Computed values

[DFT (PBEsol)] ZnSnSeTe (space group I-4m2): volume = 25 A^3/atom
[DFT (PBEsol)] Ta2Ni2GeSi (space group Pmc21): volume = 13 A^3/atom